Calculated properties

amorphous In-Ga-Zn oxide (In:Ga:Zn = 3:1:2), O atom (of a hydroxyl; neighbours Zn at 1.97 Å (which has 5 O), In at 2.31 Å (5 O), In at 2.34 Å (5 O); H at 0.998 Å; 1.0 Å from the defect) at interstitial H (charge +1; as a hydroxyl; nearest metals Zn at 2.3 Å, Zn at 2.3 Å, In at 2.6 Å, In at 2.9 Å and In at 3.0 Å)
functional: r²SCAN with a full core hole
remark: such values missed their lab check; a learned potential made the glass
O K-edge NEXAFS onset shift referenced to the same atom without the defect: 1.63 eV
O K-edge NEXAFS centroid shift referenced to the same atom without the defect: 1.04 eV

GeH4 on clean Ge(100)-p(2×2) with buckled dimers, coverage 0.78 per nm², reacted: split into GeH3 (on Ge) and H (on Ge), 1 Ge-H bond opened
functional: HSE06-D3//r²SCAN+rVV10
remark: the same calculation in r2SCAN+rVV10 missed its lab check; other products may be lower
E_ads for reactive adsorption from the gas phase (negative if exothermic): -1.40 eV

amorphous InGaZnO_x (In/Ga/Zn molar ratio 3/1/1), O atom (neighbours In at 2.08 Å (which has 5 O), In at 2.20 Å (5 O), In at 2.26 Å (6 O), Zn at 2.43 Å (5 O); 2.67 Å from the defect) at interstitial H (charge -1; as H on metal; nearest metals In at 1.8 Å, Zn at 1.9 Å, Ga at 2.7 Å, In at 2.9 Å and In at 3.3 Å)
functional: r²SCAN
remark: not checked against measurements; a learned potential made the glass; usually not the lowest form at this charge; without the cell's charged background, about 0.2 eV higher per unit of positive charge; with the core hole its sign may differ
initial-state O 1s core-level shift (CLS) from the mean O binding energy in the defect-free film: -0.42 eV
O 1s BE shift (initial state only, same atom, defective minus pristine): -0.39 eV

aqueous [CoCl5(H2O)]²⁻, octahedral, singlet
functional: ωB97M-V/SMD//B3LYP-D4 with no outer waters
remark: a closed shell was kept, though an open one is lower; a species may have a lower form
lowest Co–Cl Wiberg bond index: 0.42
greatest Wiberg index W(Co–Cl): 0.53
Wiberg bond order between Co and coordinated water: 0.25

a-Al2O3 (7.2 OH/nm²), reaction [C6H6N]* + Mo(NtBu)2(NMe2)2 → NMe2* + [C6H6N]Mo(NtBu)2(NMe2) (Mo(NtBu)2(NMe2)2 = bis(tert-butylimido)bis(dimethylamido)molybdenum) at a full inhibitor layer of aniline (bound by aniline + OH* → C6H6N* + H2O; 4.5 per nm²), 1.11 nm² cell
functional: optB88-vdW//r²SCAN+rVV10
remark: not checked against measurements; a surface atom is drawn up, over an unknown barrier; one patch of a glass that a learned potential made; the slab has a lower form
net reaction energy with reactants and products at infinite separation: 3.37 eV

H-precovered Si0.75Ge0.25(001)-(2×1), reaction site excepted, reaction Cl* + H* → HCl(g) (recombinative desorption) at the two atoms of one dimer (Si-Cl and Si-H), 2.41 nm² cell
functional: HSE06-D3(BJ)//r²SCAN+rVV10
remark: not checked against measurements; one random arrangement of the alloy
E_rxn to fully separated products: 2.98 eV
reaction energy to the adsorbed products, before desorption: 2.66 eV
desorption energy of the gaseous product: 0.32 eV

Si nitride Si-N bond cleavage by HF + H3O⁺ (Si(NH2)(OH)2-NH2 cluster, water as solvent), 3 further explicit waters, etchant at 1 mol/L, its parts already together, associative path
functional: ωB97M-V/C-PCM//B3LYP-D4
remark: this method missed its lab check; ωB97M-V's Si-N barriers are far below those from measured etch rates
ΔG‡ at 25 °C (maximum rise in G from the reactants or any prior minimum): 47.2 kJ mol⁻¹
per-bond log10 TST rate (rate in s⁻¹) for 1 M preassociated etchant at T = 25 °C: 4.5

gaseous CCl3O, name: trichloromethoxy radical
functional: r²SCAN-D4//ωB97X-D3(BJ)
remark: this method's mean absolute error is over its lab check's limit
EA_adiab: 4.81 eV

Si0.5Ge0.5(100)-(2×1):H with one H per dimer atom, surface Si atom (bonded to H and 3 Ge; level with the surface's top heavy atom)
functional: r²SCAN+rVV10
remark: one random arrangement of the alloy
r(Si-H): 1.49 Å
d_min(Si–Ge): 2.38 Å
largest bonded Si–Ge distance: 2.44 Å

hydroxylated monoclinic HfO2(-111), with 2.3 terminal OH and 2.3 bridging OH per nm², surface Hf atom (bonded to 6 O, and to N of the adsorbate; 1.6 Å below the adsorbate-free surface's top heavy atom) beside intact adsorbed imidazole, coverage 0.76 per nm²
functional: PBEsol ΔSCF on r²SCAN+rVV10 geometries
remark: its lab check passed, but had no case like this; less sure for a transition metal in a compound
Hf 4f7/2 relative binding energy (substrate line set to zero): 0.17 eV

cubic Al3Sc in #221, niobium on the aluminum sublattice at an SISF on (111), with a shift of 1/3[-1-12]
functional: PBEsol on r²SCAN geometries
remark: not checked against measurements
ΔE_seg (site adjacent to the fault plane, nearest position, negative = segregation favored): -0.179 eV
E_seg at the most stable site near the fault, negative for binding: -0.165 eV

reaction Ru(C2H5)Cp(CO)2(g) + 7/2 N2H4(g) → Ru(s) + 7 HCN(g) + 2 CO(g) + 17/2 H2(g)
functional: CCSD(T) with measured sublimation enthalpies
ΔH(298 K) of reaction: 5.97 eV

amorphous In-Ga oxide (In:Ga = 1:2), O atom (bonded to 3 Ga; 2.56 Å from the defect) at interstitial H (charge -1; as a hydroxyl; nearest metals Ga at 2.3 Å, Ga at 2.5 Å, In at 2.7 Å, Ga at 2.9 Å and In at 3.1 Å)
functional: r²SCAN
remark: such values missed their lab check; a learned potential made the glass; metals trap two of the electrons, and in HSE06 such forms are almost never as stable as charge +1
¹⁷O quadrupolar coupling constant C_Q: 4.60 MHz
quadrupole asymmetry parameter η: 0.50

the aqueous cleavage of the Si-N bond of Si(CH3)3-NHSiH3 (a cluster model of SiCN) by water (helped by H3PO4), 3 further explicit waters, etchant at 1 mol/L, direct path with no adduct
functional: ωB97M-V/SMD//B3LYP-D4
remark: this method missed its lab check
reactant complex (RC) electronic energy relative to infinitely separated reactants: -53.1 kJ mol⁻¹
electronic energy of the transition state relative to the separated reactants (Si-O forms, Si-N breaks and H transfer): -11.1 kJ/mol
relative electronic energy of the product complex (separated reactants set to zero): -89.1 kJ mol⁻¹

orthorhombic Ta5P3 in #62
functional: optB88-vdW//rev-vdW-DF2
remark: not checked against measurements
harmonic Gibbs free energy of formation at 200 °C from solid Ta and black phosphorus: -0.695 eV per atom
harmonic Gibbs free energy of formation at 300 °C from solid Ta and black phosphorus: -0.690 eV per atom
harmonic Gibbs free energy of formation at 400 °C from solid Ta and black phosphorus: -0.685 eV per atom

amorphous InGaZnO_x (In/Ga/Zn molar ratio 1/3/2), Zn atom (bonded to 4 O; 3.55 Å from the defect) at an O vacancy holding one H (charge +1; as H on metal; the missing O was bonded to 2 In, 1 Ga and 1 Zn; nearest metals In at 2.1 Å, In at 2.2 Å, Ga at 2.2 Å, Zn at 2.6 Å and Zn at 3.6 Å)
functional: r²SCAN
remark: not checked against measurements; a learned potential made the glass; without the cell's charged background, about 0.2 eV higher per unit of positive charge; with the core hole its sign may differ
initial-state Zn 1s core-level shift (CLS) from the mean Zn binding energy in the defect-free film: 0.03 eV
Zn 1s BE shift (initial state only, same atom, defective minus pristine): 0.08 eV

rutile-based superlattice of TiO2 and SnO2 layered parallel to the (110) plane, 3 and 1 cation planes in turn, stress-free, space group P1
functional: DD-PBE0 on r²SCAN+rVV10 geometries
remark: not checked against measurements; the rutile cell can't hold a distortion that may lower it
computed band gap: 3.46 eV

the aqueous equilibrium [FeCl(H2O)5]²⁺ ⇌ [FeCl(OH)(H2O)4]⁺ + H⁺
functional: ωB97M-V/SMD//B3LYP-D4 with no outer waters and a literature proton hydration energy
remark: this method missed its lab check; the method's mean absolute error on like measurements is 4.1 log units
pK_a at 25 °C: -4.7
standard-state reaction Gibbs free energy (25 °C): -26.7 kJ mol⁻¹

In2O3 in the amorphous state, 108 O atoms, defect-free, quenched sample 3
functional: r²SCAN with semicore states
remark: such values missed their lab check; a learned potential made the glass
¹⁷O C_Q magnitude averaged over all sites: 3.09 MHz
average absolute nuclear quadrupole coupling constant (C_Q) of ¹⁷O for the 40 sites with 3-fold metal coordination: 4.32 MHz
average absolute nuclear quadrupole coupling constant (C_Q) of ¹⁷O for the 67 sites with 4-fold metal coordination: 2.36 MHz

reaction BOCH(CH2N(CH3)2)(CH3)* → dmap* + B* on Ni(111), dmap: 1-dimethylamino-2-propoxide
functional: optB88-vdW//rev-vdW-DF2
remark: the same calculation in rev-vdW-DF2 missed its lab check
transition-state energy relative to the adsorbed reactant: 2.36 eV

bare Mo(110) slab, MoO2Cl2 adsorbed on a full inhibitor layer of pivalic acid (bound by tBuCOOH → C5H9O* + O* + ½ H2; 2.6 per nm²), 1.54 nm² cell
functional: optB88-vdW//r²SCAN+rVV10
remark: not checked against measurements; it binds more strongly between the inhibitors
energy of molecular adsorption, with negative values meaning bound: -0.53 eV

gaseous Si(OH)3, name: trihydroxosilicon
functional: r²SCAN-D4//ωB97X-D3(BJ)
remark: not checked against measurements
ionisation energy (vertical): 8.23 eV
adiabatic IE: 6.85 eV
electron affinity at the fixed neutral geometry: 0.45 eV
EA_adiab: 1.10 eV
vertical detachment energy of the anion: 1.93 eV

pristine NiAl(110), N atom (bonded to 2 C and Si, and to Al of the surface) of intact adsorbed SiH3(NEt2), coverage 1.08 per nm²
functional: RPBE ΔSCF on r²SCAN+rVV10 geometries
remark: its lab check passed, but had no case like this
binding energy of the N 1s photoemission line (zero at the Fermi level, calibrated using one measured line): 399.07 eV

rhombohedral Sb2Te3 in R-3m, Al on Sb's site
functional: DD-RSH-CAM
remark: a further charge may be stable; this method missed its lab check
sole stable charge state: 0.00 e

surface-bound CN on the Si-terminated (112) plane of tetragonal-phase MoSi2, 1.24 nm² cell
functional: optB88-vdW//rev-vdW-DF2
remark: not checked against measurements; the surface itself rearranges; may be far too high, as forms that rebuild the surface were set aside
ΔEf per adsorbate at θ = 11.3 nm⁻² (ref. CH4(g), NH3(g), H2(g)): 2.68 eV

amorphous In-Ga-Zn oxide (In:Ga:Zn = 2:1:1), O atom (bonded to 2 In and 1 Ga at 1.81 to 2.09 Å), defect-free, quenched sample 5
functional: HSE06 on r²SCAN geometries
remark: such values missed their lab check; a learned potential made the glass
¹⁷O quadrupolar coupling constant C_Q: 4.57 MHz

second intermediate in the aqueous cleavage of the Si-O bond of Si(OH)3-OAl(OH)3⁻ (a cluster model of a silicate of Al) by acid hydrolysis with H3O⁺, 3 further explicit waters, etchant at 1 mol/L, associative path; at this point: adduct
functional: ωB97M-V/SMD//B3LYP-D4
Wiberg bond index of the Si–O bond to the leaving group: 0.42
IAO atomic charge at the Si centre: 1.88 e
IAO charge q(O) of the leaving atom: -0.88 e

cubic Co in #225, N_i, ferromagnetic, most stable site, N next to 6 Co, N taken from N2 gas
functional: r²SCAN on rescaled RPBE geometries
remark: the same calculation in RPBE missed its lab check on heats of solution; this functional tends to overestimate metals' moments
solution energy without ZPE correction: 1.12 eV
ZPE-corrected solution energy (ZPE from RPBE): 1.14 eV

a-InGaZnO4 (low density, 5.24 g/cc), O atom (bonded to 1 In and 2 Ga; 3.15 Å from the defect) at interstitial H (charge -1; as a hydroxyl; nearest metals Ga at 2.4 Å, Zn at 2.5 Å, Zn at 2.5 Å, In at 2.6 Å and In at 3.1 Å)
functional: r²SCAN
remark: not checked against measurements; a learned potential made the glass; metals trap two of the electrons, and in HSE06 such forms are almost never as stable as charge +1; includes a lasting rearrangement of the glass; without the cell's charged background, about 0.2 eV higher per unit of positive charge; with the core hole its sign may differ
initial-state O 1s core-level shift (CLS) from the mean O binding energy in the defect-free film: -0.01 eV
O 1s BE shift (initial state only, same atom, defective minus pristine): -0.26 eV

cyclo[C(CH2CH3)(SiH)CHCHCHCH]* → EtCp* + SiH* on Si-terminated CoSi2(111)
functional: optB88-vdW//rev-vdW-DF2
remark: the same calculation in rev-vdW-DF2 missed its lab check; the barrier may be too low, as DFT didn't follow the whole path
transition-state energy relative to the adsorbed reactant: 0.67 eV

gas-phase dissociation GaMe(NEt2)⁻ → Ga(NEt2) + CH3⁻
functional: ωB97M-V//ωB97X-D3(BJ)
remark: not checked against measurements
energy change on dissociation at 0 K: 2.31 eV

α-cristobalite SiO2(101) with 4.9 single silanols per nm², etch step (*O)3Ge(OH) + HF(g) → (*O)3GeF + H2O(g) (HF replacing OH; Ge in place of the reacting Si atom), 1.63 nm² cell
functional: rev-vdW-DF2//r²SCAN+rVV10
remark: not checked against measurements
reactant adsorption energy (negative if bound): -0.59 eV
reaction energy ΔEr (free reactants → free products): -0.07 eV
energy change on forming the adsorbed products from the separated reactants: -0.73 eV
desorption energy of the gas-phase product: 0.66 eV